{"compound": "SiO2 layer on Si0.75Ge0.25(001) strained to match silicon in-plane", "system": "Si dangling bond (backed by two Si and one Ge, a model of the Pb1 centre) near the interface, 1.0 Å into the Si0.75Ge0.25 from interface 1, total charge -1, reaction: Si-H → H in one of that atom's back bonds", "method": "HISS", "remark": "one path at one site in one model; a carrier stays in the bands, so the reacting atoms have another charge; the same calculation in HSE06 missed its lab check", "forward barrier [eV]": 2.13, "reverse barrier [eV]": 0.10, "reaction energy (final less initial state) [eV]": 2.03}
{"compound": "O vacancy in the near-interface region of SiO2 on polar-face 4H-SiC", "system": "3.5 Å into the amorphous SiO2 from interface 1, the Si face, (0001), of 4H-SiC against SiO2, total charge 0, reaction: Si-Si + NH3 → Si-NH2 + H-Si", "method": "r2SCAN", "remark": "one path at one site in one model; the bonds that change differ from those named; more than one step, with one saddle converged; not checked against measurements", "forward barrier [eV]": 3.76, "reverse barrier [eV]": 4.18}